Simulation summary

With r²SCAN+rVV10//rev-vdW-DF2, we obtain for the reaction Al(N(CH3)2)2(Cp)* → Al(N(CH3)2)2* + (Cp)* on Al/Co-terminated CoAl(110) (remark: the same calculation in rev-vdW-DF2 missed its lab check; the energy of spin polarization is rev-vdW-DF2's; the slab's lower magnetic state isn't used) a transition-state level on the energy profile, with the gas-phase reactant as zero of -3.42 eV. With PBEsol ΔSCF on r²SCAN+rVV10 geometries, we obtain for an F atom (bonded to C; one of 2 alike) of intact adsorbed CHF3 on bare α-Al2O3(0001) (coverage 0.73 per nm²) (remark: not checked against measurements) a F 1s binding energy minus that of F bonded to C in gaseous CHF3 of -0.23 eV. Calculations on the gas-phase reaction InH2(OEt) → InH + EtOH with ωB97M-V//PBE0-D3(BJ) in PySCF (remark: not checked against measurements) yield a reaction enthalpy change, ΔH_rxn (298 K) of 39.3 kJ/mol. Calculations on a C atom (in CH3Cl2Si; bonded to 3 H and Si) of reacted SiMeCl3 (split into CH3Cl2Si (on Ni and Si) and Cl (on Si)) on bare NiSi(010), in the setting Pnma, whose b is the shortest axis (coverage 0.89 per nm²) with PBEsol ΔSCF on r²SCAN+rVV10 geometries (remark: not checked against measurements; the thin slab distorts; the surface is metastable, as it has a lower form; other products may be lower) yield a core-level C 1s binding-energy shift (relative to C bonded to 3 H and Si in gaseous SiMeCl3, after adding the adsorbate-free surface's work function) of -1.89 eV. Calculations on Ru(c-CCHCHCHCH)* → Ru* + c-CCHCHCHCH* on Ru(10-15) with r²SCAN+rVV10//rev-vdW-DF2 (remark: this method puts whole depositions too far uphill) yield an energy change of the surface reaction, each species adsorbed on its own of -0.14 eV. With r²SCAN+rVV10//rev-vdW-DF2, we obtain for AlCl3* on Al/Ir-terminated IrAl(110) (remark: the same calculation in rev-vdW-DF2 missed its lab check on binding energies) a free energy of adsorption with harmonic vibrational contributions at 200 °C and 10 Pa of -1.02 eV, a free energy of adsorption with harmonic vibrational contributions at 300 °C and 10 Pa of -0.77 eV and a free energy of adsorption with harmonic vibrational contributions at 400 °C and 10 Pa of -0.52 eV. With r²SCAN+rVV10, we obtain for m-phase HfO2 (P21/c) containing gadolinium at 3.12% and niobium at 3.12% of all cations (stress-free, one quasi-random Hf30GdNbO64 cell) (remark: not checked against measurements) a Hill bulk modulus, B_H of 183 GPa and a G_VRH of 102 GPa. With HSE06 ΔSCF on r²SCAN+rVV10 geometries, we obtain for a surface F atom (bonded to Al of the adsorbate; 1.0 Å below the adsorbate-free surface's top heavy atom) beside reacted AlMe3 (split into C2H6AlF (with F from the slab, on F) and CH3 (on Si)) on Si(100)-(2×1):F with F–Si–Si–F dimers (coverage 0.85 per nm²) (remark: its lab check passed, but had no case like this; other products may be lower) a F 1s BE (vs. E_vac of the adsorbate-free surface, one-point calibration to experiment) of 690.62 eV. With optB88-vdW//rev-vdW-DF2, we obtain for the reaction Ti(C2H4)CpCl2* → TiCpCl2* + C2H4* on Al-terminated Al3Ti(110) (remark: the same calculation in rev-vdW-DF2 missed its lab check) an E_TS − E_IS, with the adsorbed reactant as initial state of 0.45 eV. With r²SCAN+rVV10, we obtain for MoCl5 adsorbed on a full inhibitor layer of butanethiol (bound by BuSH + OH* → C4H9S* + H2O; 3.1 per nm²) on amorphous Ta2O5 surface with an OH density of 4.7 nm⁻² (1.27 nm² cell) (remark: not checked against measurements; one patch of a glass that a learned potential made; other bonds change too; the slab has a lower form) a molecular ΔE_ads (negative for binding) of -1.40 eV. Calculations on an isolated H2S molecule on defect-free, free-standing hexagonal bilayer SiO2 with r²SCAN+rVV10 (remark: r2SCAN+rVV10 missed its lab check on the few such cases measured) yield an energy at the translocation transition state relative to the isolated gas species and membrane of 2.04 eV, an E(physisorbed system) − E(clean surface) − E(free adsorbate) of -0.165 eV, an energy of the local minimum inside the opening referenced to the gas-phase species of 0.293 eV, a permeation barrier from the physisorbed state of 2.20 eV and an activation energy E_a from the in-pore minimum to the highest point of the crossing path of 1.74 eV. With LAK on r²SCAN geometries, we obtain for an In atom (neighbours O at 2.06, 2.10, 2.18, 2.22 and 2.26 Å; nearest metal Zn at 3.11 Å; 4.61 Å from the defect) at an O vacancy (charge +1; the missing O was bonded to 3 In and 1 Zn; nearest metals Zn at 1.8 Å, In at 2.0 Å, In at 2.3 Å, In at 2.5 Å and Ga at 3.6 Å) in amorphous form of InGaZnO4 (remark: not checked against measurements; a learned potential made the glass; the isotropic part lacks core polarization; this form is never the stable one in HSE06) a ¹¹⁵In hyperfine tensor average (A_xx + A_yy + A_zz)/3 of 133 MHz, a principal value of A(¹¹⁵In) with the smallest magnitude of 129 MHz, a principal ¹¹⁵In hyperfine coupling constant of intermediate magnitude of 130 MHz and a principal hyperfine parameter A_ii of ¹¹⁵In (largest in magnitude) of 139 MHz. Calculations on the reaction MoCl5 → MoCl4* + Cl* at a full inhibitor layer of 3-hexyne (bound by hexyne → C6H9* + ½ H2; 3.4 per nm²), less one molecule per cell, on clean (0001) facet of Co (1.47 nm² cell, gas at 10 Pa) with transition-state theory on rev-vdW-DF2//r²SCAN+rVV10 (remark: not checked against measurements; no saddle was found; the products lie above the transition state; with estimated vibrations) yield a log10 of the forward turnover frequency in s⁻¹ at 400 °C, neglecting the reverse reaction of 4.1. Calculations on the reaction Hf* + iPrOH(g) → Hf(OiPr)* + H* (on O) at a top Hf atom (originally bonded to 6 O) on pristine monoclinic HfO2(-111) (1.31 nm² cell) with ωB97M-V//r²SCAN+rVV10 (remark: not checked against measurements) yield a reaction energy of the ligand's uptake of -2.13 eV. Calculations on MoZn7 (Fm-3m) with r²SCAN+rVV10//rev-vdW-DF2 (remark: not checked against measurements) yield a formation free energy at 200 °C including harmonic vibrational contributions of 0.000 eV atom⁻¹, a formation free energy at 300 °C including harmonic vibrational contributions of 0.003 eV atom⁻¹ and a formation free energy at 400 °C including harmonic vibrational contributions of 0.006 eV atom⁻¹. With ωB97X-D3(BJ), we obtain for gaseous SiF(NHMe)⁺ (doublet, cation of: fluoro(methylamido)silicon) a Si–F distance of 1.556 Å, a Si–N distance of 1.635 Å and a fluorine–silicon–nitrogen angle of 119 °. Calculations on Zr5NiSb3 (P63/mcm) (r2SCAN structure) with LAK + Boltzmann transport with a constant mean free path (remark: the same calculation in r2SCAN missed its lab check; the mean Hall coefficient's sign depends on the scattering that is assumed; so anisotropic that a polycrystal's value can lie far from the mean) yield a low-field ordinary Hall constant at 295 K for a field applied along the a direction (positive if hole-like) of 2.26 ×10⁻¹⁰ m³/C, a normal Hall coefficient at 295 K in a weak magnetic field parallel to c (negative for n-type conduction) of 5.83 ×10⁻¹⁰ m³/C and an ordinary ⟨R_H⟩ (295 K, B → 0, orientation average) of 3.45 ×10⁻¹⁰ m³/C. Calculations on gaseous AlOI⁺ (doublet, cation of: iodooxoaluminium) with ωB97X-D3(BJ) yield a net Hirshfeld charge on the Al atom of 0.93 e, a net Hirshfeld charge on the O atom of -0.15 e, a net Hirshfeld charge on the I atom of 0.22 e, a spin population (Hirshfeld) of the aluminum atom of 0.07, a spin population (Hirshfeld) of the oxygen atom of 0.93 and a spin population (Hirshfeld) of the iodine atom of 0.00. Calculations on the (110) surface of Mo (Im-3m) (unreconstructed) with PBEsol (remark: not checked against measurements) yield a surface energy γ of 3.1 J/m². When Mo (bcc, Im-3m) is measured, the mean surface energy is 2.2 J/m². Calculations on antiperovskite Sc3InN (Pm-3m) (r2SCAN structure) with r²SCAN + Boltzmann transport with a constant mean free path (remark: this method missed its lab check) yield a normal Hall coefficient at 295 K (low field, negative for n-type conduction) of -3.95 ×10⁻¹⁰ m³/C. With HSE06, we obtain for wurtzite Al0.75Sc0.25N with Mg on 2.08% of the cation sites and Si on 2.08% of the cation sites (stress-free, one quasi-random Al34Sc12SiMgN48 cell) an open-circuit LA velocity along c, v_L^D of 9.39 km/s. Calculations on fluorine substituting for oxygen in amorphous indium gallium zinc oxide (In:Ga:Zn = 2:3:1) (at an O site originally bonded to Ga at 1.88 Å, Ga at 2.02 Å, Zn at 2.12 Å, In at 2.22 Å) with HISS (remark: a learned potential made the glass; not checked against measurements; one site in one model) yield an energy of the oxygen vacancy filling reaction with half a molecule of F2 (defect charge 0 unfilled and +1 filled, Fermi level at the conduction band minimum, negative if favoured) of -4.68 eV and an energy of the oxygen vacancy filling reaction with half a molecule of F2 (defect charge +2 unfilled and +1 filled, Fermi level at the conduction band minimum, negative if favoured) of -4.70 eV. With LDA, we obtain for SrTiO3 (perovskite, 8 f.u.) with 1 Y-for-Ti and 1 Ta-for-Ti substitutions (lowest arrangement found, stress-free, space group P1, pseudocubic axes a ≤ b ≤ c, single domain at 0 K and fixed strain) (remark: the same calculation in r2SCAN+rVV10 missed its lab check; the cell is polar, so this may be a frozen ferroelectric's response; omits the quantum motion that keeps real SrTiO3 non-polar) a lowest principal static dielectric constant of 46.2, a middle eigenvalue of the static dielectric tensor of 75.5 and a largest principal component of the total (electronic + ionic) static dielectric tensor of 83.2. Calculations on an isolated pair of neutral Rb and Nb atoms (lowest electronic state found, relative to the separate atoms) with scalar-relativistic LDA (remark: not checked against measurements) yield a potential energy of interaction with the atoms 0.7 Å apart of 741.8 eV, a potential energy of interaction with the atoms 0.8 Å apart of 467.8 eV, a potential energy of interaction with the atoms 0.9 Å apart of 302.1 eV, a potential energy of interaction with the atoms 1 Å apart of 196.8 eV, a potential energy of interaction with the atoms 1.1 Å apart of 129.6 eV and a potential energy of interaction with the atoms 1.2 Å apart of 85.79 eV. Calculations on interstitial Li in wurtzite GaN (P63mc) (charge +1, no free-carrier scattering, 1e20 defects/cm³, averaged over directions) with HSE06 (partly with r²SCAN force constants) + T-matrix and Boltzmann transport (remark: the same calculation in r2SCAN missed its lab check on dopants that give free carriers; the defect's scattering is probably a little low) yield a lattice thermal conductivity at 300 K with defect scattering from force-constant changes only (defect mass neglected) of 165 W/m·K. Calculations on CrB-type ZrAl with r²SCAN+SOC (remark: not checked against measurements) yield an a-axis Drude plasma energy squared of 36.6 eV², a square of the intraband plasma energy along the b axis of 11.0 eV² and a squared Drude plasma frequency (ħω_p)² along c of 12.4 eV². Calculations on the gas-phase oxidative addition Ir(EtCp) + NH3 → IrH(EtCp)(NH2) with transition-state theory with Eckart tunneling on PBE0-D3(BJ)//ωB97X-D3(BJ) (remark: the same calculation in ωB97M-V missed its lab check on rates; in ωB97M-V at 300 °C it's limited by collisions, so only an upper bound; needs a change of spin, so may be far slower; overstated, as the saddle lies below the reactants; may be far slower at low pressure; strong spin-orbit coupling is left out) yield a log10 of the high-pressure rate constant k_∞ (cm³ molecule⁻¹ s⁻¹) on the triplet potential energy surface at T = 100 °C of -9.3, a log10 of the high-pressure rate constant k_∞ (cm³ molecule⁻¹ s⁻¹) on the triplet potential energy surface at T = 200 °C of -9.2, a log10 of the high-pressure rate constant k_∞ (cm³ molecule⁻¹ s⁻¹) on the triplet potential energy surface at T = 300 °C of -9.2 and a log10 of the high-pressure rate constant k_∞ (cm³ molecule⁻¹ s⁻¹) on the triplet potential energy surface at T = 400 °C of -9.2. With ωB97M-V//ωB97X-D3(BJ), we obtain for electron-impact cracking of SnHF2 gas to SnF2⁺ + H + 2e⁻ (remark: not checked against measurements) a thermochemical reaction threshold ΔE(0 K) of 11.86 eV. Calculations on KNb4O5F (P4/mmm) (r2SCAN structure) with LAK + Boltzmann transport with a constant mean free path (remark: not checked against measurements) yield an orbital MR (B ⊥ I, Bλ = 100 T nm, three-axis average) of 0.51 %, an orbital MR (B ⊥ I, Bλ = 1000 T nm, three-axis average) of 31 %, a longitudinal orbital MR (three-axis average, field × mean free path = 100 T nm) of 0.036 % and a longitudinal orbital MR (three-axis average, field × mean free path = 1000 T nm) of 0.83 %. With transition-state theory on r²SCAN+rVV10 (no better than guessing on published processes), we obtain for the initial uptake of tricarbonyl(1,3-cyclohexadiene)ruthenium after the inhibitor acetic acid (100 Pa; a layer with a one-molecule gap in each cell wherever it stays, which leaves SiOCH with none) on uncovered Ru(0001) compared with a SiOCH surrogate, methylated amorphous SiO2 carrying 2.8 Si-bound CH3 and 1.4 OH per nm² (precursor at 10 Pa) (remark: this method missed its lab check on sticking probabilities; first steps on ideal surfaces, not a film's selectivity; one patch of a glass that a learned potential made; the limits are for a further step that takes 1 s or no time; the slab may have a lower form; this approach missed its lab check on selectivity; uptake on Ru(0001) is rough) a lower bound on the uptake rate on Ru(0001) relative to that on SiOCH at 150 °C, as log10 of -8.0, a lower bound on the uptake rate on Ru(0001) relative to that on SiOCH at 250 °C, as log10 of -6.7, a lower bound on the uptake rate on Ru(0001) relative to that on SiOCH at 350 °C, as log10 of -5.9, an upper limit of log10 of the uptake rate on Ru(0001) over that on SiOCH at 150 °C of -7.0, an upper limit of log10 of the uptake rate on Ru(0001) over that on SiOCH at 250 °C of -4.7 and an upper limit of log10 of the uptake rate on Ru(0001) over that on SiOCH at 350 °C of -4.4. With r2SCAN, we obtain for an extra Cl atom in amorphous Ti35Si22N43 (in one cell, at the highest saddle of the easiest endless path, with nearby atoms Si 2.52, Ti 2.54, N 2.60, Si 2.61, Ti 2.61, Ti 2.62, N 2.64, N 2.81, N 2.87, Ti 3.02 Å away) (remark: a learned potential made the glass; no mode is imaginary here, as the unstable one also moves the host) a vibration frequency of the softest of the three chlorine modes in a static host of 133 1/cm, a ν_2 of Cl (fixed host, ν_1 ≤ ν_2 ≤ ν_3) of 253 1/cm and a highest of the three Cl vibrational frequencies with host atoms fixed of 289 1/cm. Calculations on an O vacancy with added 2 H near the interface of amorphous Al2O3 on amorphous InGaZnO4 (1.6 Å into the amorphous InGaZnO4 from interface 2) with r2SCAN (remark: one site in one model; includes a wider rearrangement of the stack; a lower structure may be missing; the passivant doesn't stay bonded at the defect; a nearby site is lower; a lower state of another sort isn't counted; an unsure charge correction; not checked against measurements) yield a passivation energy gain relative to 2 free H atoms (positive = bound), for the Fermi level at E_V in a-InGaZnO4 of 8.25 eV, a total detachment energy of 2 H to free atoms, Fermi level at midgap of amorphous InGaZnO4 of 6.74 eV and an E_bind(2 H) referenced to free atoms, positive for binding, at E_F = E_C of a-InGaZnO4 of 5.23 eV.